{"formula": "Au2CuTa4", "sg": "Cmmm, no. 65", "case": "at the lattice parameters of Ta4CuNi2", "xc": "PBEsol", "lowest optical-branch frequency at the BZ center (negative for an imaginary mode) [1/cm]": 80.61}
{"formula": "SnAu7", "sg": "Fm-3m, no. 225", "xc": "PBEsol", "lowest optical-branch frequency at the BZ center (negative for an imaginary mode) [1/cm]": 38.77}
{"formula": "Eu6STe5", "sg": "C2/m, no. 12", "xc": "MACE-MPA-0 (machine-learned potential)", "lowest optical-branch frequency at the BZ center (negative for an imaginary mode) [1/cm]": 48.48}
{"formula": "LiAsN2", "sg": "I-42d, no. 122", "xc": "r2SCAN", "ΔHf [eV atom⁻¹]": -0.2}
{"formula": "Al6WO12", "sg": "R-3", "xc": "PBEsol+U", "theoretical min. direct gap [eV]": 3.165}
{"formula": "Hf3Se2", "sg": "I4/mmm, no. 139", "xc": "rev-vdW-DF2", "ΔHf [eV atom⁻¹]": -1.0}
{"formula": "Pt2HfS6", "sg": "R-3, no. 148", "xc": "vdW-DF3-opt2", "hole eff. mass (directional harmonic avg.) [mₑ]": 1.294}
{"formula": "ZnMg3KPAs2", "sg": "Pmm2, no. 25", "xc": "vdW-DF3-opt1", "volume [Å³ per atom]": 23}
{"formula": "AuCuAl2Se4", "sg": "I-4", "xc": "SevenNet-l3i5 (machine-learned potential)", "incompressibility [GPa]": 62}
{"formula": "WMoBa6O12", "sg": "R-3, no. 148", "xc": "r2SCAN", "remark": "doubtful", "hole eff. mass (directional harmonic avg.) [mₑ]": 4.031}
{"formula": "CsCuSe", "sg": "Cmcm", "case": "-2.4% uniaxial strain along [100]", "xc": "PBEsol", "strain energy Es [meV atom⁻¹]": 1.128, "longitudinal stress in uniaxial tension (+) or compression (−) [GPa]": -0.420}
{"formula": "SrBa2NAs", "sg": "P4/mmm, no. 123", "xc": "PET-MAD-S 1.6+D3(BJ) (machine-learned potential)", "polycrystalline shear modulus in the Voigt-Reuss-Hill approximation [GPa]": 30.56, "E_VRH [GPa]": 75.27, "elastic constant C11 [GPa]": 97.79, "elastic constant C12 [GPa]": 15.93, "elastic constant C13 [GPa]": 21.74, "elastic constant C33 [GPa]": 106.9}
{"formula": "CdSrBaAs2", "sg": "Cmc2_1, no. 36", "case": "-2% equibiaxial strain in (001)", "xc": "HSE06", "remark": "without LO-TO splitting", "maximum zone-center phonon frequency (no LO-TO splitting) [1/cm]": 187}
{"formula": "AlGaMgSe2STe", "sg": "P1, no. 1", "xc": "PBEsol+D3", "energy of mixing ΔE_mix (reference states: MgGaAlSe3Te and MgGaAlS3Te, both in space group P1) [meV atom⁻¹]": 1.085}
{"formula": "AlCoCuTi", "sg": "F-43m, no. 216", "xc": "PBEsol", "remark": "without LO-TO splitting", "maximum zone-center phonon frequency (no LO-TO splitting) [1/cm]": 322}
{"formula": "Ti2CN", "sg": "P3m1, no. 156", "xc": "r²SCAN+SOC", "ΔHf [eV atom⁻¹]": -1.5}
{"formula": "V2MoC2", "sg": "R-3m, no. 166", "xc": "OFR2", "theoretical energy band gap [eV]": 0.0}
{"formula": "Al3Pd2CuZr3", "sg": "P-62m, no. 189", "xc": "PBEsol", "incompressibility [GPa]": 142}
{"formula": "Zn2HgBeMg2Te4S2", "sg": "P1, no. 1", "xc": "PET-OMAD-S (machine-learned potential)", "isotropic aggregate VS [km s⁻¹]": 1.972, "Debye temperature from elastic wave velocities [K]": 221.8}
{"formula": "CaMg2CdO4", "sg": "Cmmm", "xc": "PET-OMat-S (machine-learned potential)", "volume [Å³ per atom]": 12}
{"formula": "PdNiFe2", "sg": "C2/m, no. 12", "xc": "r2SCAN", "total magnetic moment per atom [μB/atom]": 1.8}
{"formula": "NbTa3Se8", "sg": "R-3m, no. 166", "xc": "HSE06+D3(BJ)", "volume [Å³ per atom]": 21}
{"formula": "ZrLi2KCsSe4", "sg": "P2, no. 3", "xc": "vdW-DF2", "volume [Å³ per atom]": 33}
{"formula": "KNaH2", "sg": "R3m, no. 160", "xc": "LMBJ", "remark": "doubtful", "hole eff. mass (directional harmonic avg.) [mₑ]": 2.117}